Simulation summary

At the harmonic transition-state theory on r2SCAN+rVV10//rev-vdW-DF2 level, CH3CH(CH3)CH3(ads) → CH3CH(CH2)CH3(ads) + H(ads) on Al-terminated Al3Ti(110) (remark: the same calculation in rev-vdW-DF2 missed its lab check on barriers) shows a log10(kf/s⁻¹) at 200 °C of -4.7, a log10(kf/s⁻¹) at 300 °C of -1.7, a log10(kf/s⁻¹) at 400 °C of 0.3, a log10 of the reverse rate constant in s⁻¹ at 300 °C, per site at unit coverages of 3.5 and a log10 of the fraction of gas-phase collisions with the surface that lead to reaction at 300 °C of -14.3.

According to LDA on r2SCAN geometries, glide on (111) with slip vector 1/2[1-10] in InP (F-43m) (shuffle-type slip, 10×10²⁰ e⁻/cm³ of free carriers) (remark: not checked against measurements) has an unstable stacking energy, atoms relaxed laterally as well as along the fault normal of 532 mJ/m².

At the RPBE//r2SCAN+rVV10 level, the reaction HF(g) → HF(surface, split or whole) on AlN(10-10), with one NH2 on each top Al and one H on each top N, after adsorbing 2.2 HF per nm² (0.93 nm² cell) (remark: not checked against measurements) shows an average reaction energy from zero to this coverage of -1.54 eV and a mean ΔE_rxn from 1.1 nm⁻² up to this coverage of -1.54 eV.

At the r2SCAN+rVV10 level, the ligand transfer F* + BBr3 → Br* + BFBr2, which hands Br to a top Si atom (originally bonded to 3 O and 1 F) on crystalline SiO2 in the α-cristobalite form, (101) face, with 4.9 F atoms/nm² (A = 1.63 nm² per surface cell) shows a Bader charge of the reacting Si atom at the transition state of 3.28 e, a Bader charge of the reacting F atom at the transition state of -0.90 e, a Bader charge of the reacting B atom at the transition state of 1.79 e and a Bader charge of the reacting Br atom at the transition state of -0.52 e.

At the HSE06 level, Tc incorporated on the Ga sublattice in InGaZnO₄ (P2/m) (ordered cation sublattice, most stable configuration taken separately for each charge state) (remark: the supercell may bias an open shell's anisotropy; not checked against measurements) shows a lowest principal elastic dipole moment at charge +2 and EF = Ev (positive sign: defect expands the lattice) of 4.2 eV, an intermediate principal component of the defect elastic dipole in charge state +2, Fermi energy at the valence-band maximum, positive for a defect that expands the host of 7.6 eV and a largest elastic dipole eigenvalue at charge +2, Fermi energy at the valence-band maximum (positive if the lattice expands) of 14.9 eV.

At the transition-state theory on HSE06-D3(BJ)//r2SCAN+rVV10 level, the reaction O-H* + HfCp2Cl2 → O-Hf(C5H5)2Cl* + HCl (HfCp2Cl2 = dichlorobis(cyclopentadienyl)hafnium) at a full inhibitor layer of butanethiol (bound by BuSH + OH* → C4H9S* + H2O; 3.3 per nm²), less one molecule per cell, on amorphous HfO2 with 6.7×10¹⁴ OH/cm² (10 Pa gas pressure, 1.19 nm² cell) (remark: not checked against measurements; from a constrained structure, not a true saddle; one patch of a glass that a learned potential made; with estimated vibrations) shows a log10 of the reaction probability per surface collision at 250 °C of -0.1.

At the r²SCAN level, a Ga atom (bonded to 4 O; 3.81 Å from the defect) at an O vacancy (charge +2; the missing O was bonded to 3 Ga; nearest metals Ga at 1.9 Å, Ga at 2.0 Å, Ga at 2.1 Å, Ga at 2.7 Å and Ga at 2.9 Å) in amorphous Ga2O3 (remark: not checked against measurements; a learned potential made the glass; without the cell's charged background, about 0.2 eV higher per unit of positive charge; with the core hole its sign may differ) shows a Ga 1s BE shift (initial state only) vs. mean Ga BE of the defect-free film of 0.08 eV and an initial-state Ga 1s core-level binding energy shift relative to the same atom in the defect-free structure of 0.03 eV.

According to r²SCAN, the CsCl-type RuAl(110)/28.6 O atoms per nm²/CsCl-type RuAl(110) junction (stack given from the bottom upwards, close-packed rows aligned) (remark: an idealized interface; a lower structure may exist) has an average Bader charge per O atom in the interlayer of -1.76 e, a d_min(O-Al) of 1.77 Å and a d_min(O-Ru) of 3.04 Å.

According to DD-RSH-CAM, the Ta_i defect in anatase (TiO2) (remark: a lower state may be missing; spin-orbit coupling matters here, and is left out; less sure for a partly filled d or f shell; an unsure finite-size correction; this method missed its lab check) has a (4+/5+) charge transition level above the VBM of 3.90 eV and a (4+/5+) charge transition level below the CBM of 0.76 eV.

According to rev-vdW-DF2, the reaction Si3H8* → SiH3SiH2SiH2* + H* on Si-terminated NiSi2(111) (remark: this method missed its lab check) has a transition-state energy relative to the adsorbed reactant of 0.74 eV and an energy of the activated complex relative to the reactant in the gas phase of 0.21 eV.

According to HSE06 on r2SCAN+rVV10 geometries, Ti-site-substituted CaTiO3 in the perovskite structure (1 Hf per 8 f.u.) (at zero stress) (remark: not checked against measurements) has a ΔE vs. 0.875 CaTiO3 (perovskite) + 0.125 CaHfO3 (perovskite) of 32.4 meV per formula unit.

According to LDA, the anatase polymorph of TiO2 with 1 Al and 1 P incorporated substitutionally at Ti sites for every 16 formula units (stress-free P1 structure, lowest-energy arrangement identified, parent anatase axes, a ≤ b) (remark: not checked against measurements; the cell is polar, so this may be a frozen ferroelectric's response; one mode may be slightly unstable; includes local shifts around the defects) has a P_ionic from formal oxidation states of 10.4 μC/cm².

At the r2SCAN+rVV10 level, the band of the Si-O stretch of OH bonded to Si (4 modes per cell) on Si(100)-(2×1), with one OH and one H on each dimer, and every OH on the same side of the row (1.2 nm² cell) (remark: not checked against measurements; this method's intensities are noisy on Si and Ge, and weak ones by twofold or more) shows an absolute IR intensity A per cell (E-field perpendicular to the surface) of 270 km/mol.

According to B2GP-PLYP-D3(BJ)//ωB97X-D3(BJ), the EI fragmentation NCl + e⁻ → Cl⁺ + N + 2e⁻ in the gas phase (remark: not checked against measurements) has a thermodynamic threshold (T = 0 K) of 15.54 eV.

According to HSE06 on r2SCAN geometries, an O atom (bonded to 1 In and 2 Ga; 2.90 Å from the defect) at an O vacancy holding one H (charge +1; as H on metal; the missing O was bonded to 2 In, 1 Ga and 1 Zn; nearest metals Ga at 2.0 Å, In at 2.3 Å, In at 2.5 Å, Zn at 2.5 Å and In at 3.4 Å) in amorphous 5:1:3 indium-gallium-zinc oxide (remark: such values missed their lab check; a learned potential made the glass) has a ¹⁷O quadrupole coupling constant (C_Q) of 5.71 MHz.

According to PBE0-D3(BJ), the gas-phase reaction Ge(NHtBu)4 → Ge(NH2)(NHtBu)3 + Me2C=CH2 has an imaginary frequency of the transition state (absolute value) of 1010 1/cm, a C-H distance of the breaking bond at the TS of 1.699 Å, a N-C distance of the breaking bond at the TS of 1.566 Å and a RTS(N-H) for bond formation of 1.136 Å.

At the transition-state theory on rev-vdW-DF2//r2SCAN+rVV10 level, the reaction MoO2Cl2 → MoO2Cl2* (between the inhibitors) at a full inhibitor layer of butanal (bound by butanal → C4H7O* + ½ H2; 5.9 per nm²) on Mo(110) (clean surface) (10 Pa gas pressure, 1.54 nm² cell) (remark: not checked against measurements; from a constrained structure, not a true saddle; the adsorbed precursor is ionized, so this holds only at about one per cell; the top may be a constrained point on the way into the layer; with estimated vibrations) shows a kB T² d ln k/dT for the reaction from the adsorbed state at 400 °C of 1.41 eV and a log10 of the forward rate constant from the adsorbed state (s⁻¹) at 400 °C of 1.3.

At the LAK + Boltzmann transport with a constant mean free path level, Pt5AgSi (P4/mmm) (r2SCAN-relaxed structure) (remark: the same calculation in r2SCAN missed its lab check; the mean Hall coefficient's sign depends on the scattering that is assumed; may not be converged) shows an ordinary RH at 295 K (H ∥ a, low-field limit, negative if electron-like) of 0.601 ×10⁻¹⁰ m³/C, a low-field ordinary Hall coefficient RH at 295 K for B ∥ c of 0.363 ×10⁻¹⁰ m³/C and a direction-averaged ordinary low-field Hall coefficient RH at 295 K (negative for electrons) of 0.522 ×10⁻¹⁰ m³/C.

At the PBE0-D3(BJ)//ωB97X-D3(BJ) level, the TeO(OH)⁺ + O + 2e⁻ channel in electron ionization of gaseous TeO2(OH) (remark: not checked against measurements) shows a thermodynamic threshold (T = 0 K) of 11.32 eV.

According to transition-state theory on r2SCAN+rVV10 with PBEsol's prefactor, a lone aluminum adatom at an A step on Al(111) whose edge has manganese in every second site (remark: this method missed its lab check on barriers; the search for paths was incomplete; the added element's arrangement is assumed; only a scale, as the barrier is under 3 kT) has a step-down rate per path via exchange with a step-edge atom at 25 °C of 7.1e+11 s⁻¹, a step-down rate per path via exchange with a step-edge atom at 100 °C of 9.2e+11 s⁻¹, a step-down rate per path via exchange with a step-edge atom at 250 °C of 1.2e+12 s⁻¹ and a step-down rate per path via exchange with a step-edge atom at 400 °C of 1.5e+12 s⁻¹.

According to r2SCAN on r2SCAN+rVV10 geometries, intact adsorbed HNMe2 on amorphous Al2O3 with a surface fluorine density of 7.2 nm⁻² (surface concentration Γ = 0.90 nm⁻²) (remark: one small patch, and a learned potential made the glass; the surface is metastable, as it has a lower form) has an adsorbate-induced vacuum level shift relative to the adsorbate-free surface of -1.10 eV.

At the transition-state theory on ωB97M(2)//PBE0-D3(BJ) level, the gas-phase reaction SbH2Br → SbH + HBr (remark: not checked against measurements; the products need a change of spin) shows a base-10 logarithm of the high-pressure limiting rate constant (in s⁻¹) at 200 °C of -10.3, a base-10 logarithm of the high-pressure limiting rate constant (in s⁻¹) at 300 °C of -6.0 and a base-10 logarithm of the high-pressure limiting rate constant (in s⁻¹) at 400 °C of -3.1.

At the r2SCAN+rVV10 level, the ligand transfer O* + CCl4 → O-CCl3* + Cl*, which hands Cl to a top Zr atom (originally bonded to 6 O) on bare (-111) surface of monoclinic ZrO2 (A = 1.33 nm² per surface cell) (remark: the saddle may be that of another motion) shows a ZPE(TS) − ZPE(adsorbed state) of -0.02 eV and a ZPE(TS) − ZPE(separated reactants) of 0.01 eV.

According to LDA, wurtzite AlN with Y on 8.33% of the cation sites ((0001) film at -3% biaxial strain, one quasi-random Al44Y4N48 cell) (remark: the same calculation in HSE06 missed its lab check) has a calculated E_gap (counting any defect levels) of 3.9 eV.

According to r2SCAN+rVV10, wurtzite GaN containing 4.17 at.% boron relative to total cations ((0001) film, equibiaxial strain +3%, one SQS realization, cell contents Ga46B2N48) (remark: this method missed its lab check) has an ε∞,⊥ of 5.67 and an εzz^∞ (z ∥ c) of 5.59.

According to B3LYP-D4/C-PCM, the second transition state in the aqueous cleavage of the Hf-O bond of HfF3-OSi(OH)3 (a cluster model of a silicate of Hf) by H2O2 (keeping its O-O bond) (3 further explicit waters, etchant at 1 mol/L, a path on which the metal first binds the new group; at this point: 2 H transfers) has a Hf–O distance to the leaving group of 2.212 Å and an imag. freq. (abs. value) of 558 1/cm.

At the r2SCAN on HSE06 geometries level, the Ge_N defect in β-Si3N4 (charge +2, spin 1/2, on the N site with 3 Si at a mean 1.73 Å, about C1 symmetry, nucleus: N with 3 Si at 1.68 to 1.75 Å, 3.24 Å from the atom with the most spin) (remark: this charge is never the stable one; in a test radical the isotropic part was over 25% off the all-electron value) shows an isotropic part of the nitrogen-14 hyperfine tensor of 7.02 MHz and a dipolar hyperfine coupling T of ¹⁴N (A∥ = A_iso + 2T) of 2.51 MHz.

According to scalar-relativistic MP2, an isolated pair of neutral Cu and La atoms (lowest electronic state found, relative to the separate atoms) (remark: not checked against measurements; less sure, as one determinant describes the pair poorly) has an interatomic potential energy U(r) at r = 1.2 Å of 60.27 eV, an interatomic potential energy U(r) at r = 1.3 Å of 38.12 eV, an interatomic potential energy U(r) at r = 1.4 Å of 23.85 eV, an interatomic potential energy U(r) at r = 1.5 Å of 14.63 eV, an interatomic potential energy U(r) at r = 1.6 Å of 8.757 eV and an interatomic potential energy U(r) at r = 1.8 Å of 2.815 eV.

At the B3LYP-D4/C-PCM with no outer waters level, the aqueous [In(H2P2O7)(H2O)5]⁺ ion (octahedral, singlet, ligand bound by 1 phosphoryl O, protonated at phosphoryl O ×2; ligand, in any protonation state: pyrophosphate) shows a bond length from In to the ligand's phosphoryl O of 2.097 Å, a shortest bond distance between indium and an aqua ligand of 2.186 Å and a maximum In–O(water) bond length of 2.232 Å.

At the B2GP-PLYP-D3(BJ)//ωB97X-D3(BJ) level, the gas-phase dissociative electron attachment e⁻ + SiMe2(NHSiMe3) → SiMe(NHSiMe3) + CH3⁻ (remark: not checked against measurements) shows a thermodynamic threshold (T = 0 K) of 2.18 eV.

According to rev-vdW-DF2 on r2SCAN+rVV10 geometries, Sn (single atom) / free-standing pristine 1L GaS (remark: not checked against measurements; assumes that the spin changes freely) has a permeation barrier across the sheet, referenced to the landing site of 1.75 eV.

According to r2SCAN ΔSCF on r2SCAN+rVV10 geometries, an N atom (bonded to 3 C, and to Al of the surface) of intact adsorbed NMe3 on bare NiAl(110) (coverage 1.08 per nm²) (remark: its lab check passed, but had no case like this; the hole is probably overscreened in this small cell) has a N 1s core-level binding energy (CLBE, Fermi-level reference, aligned to one measured peak) of 400.45 eV.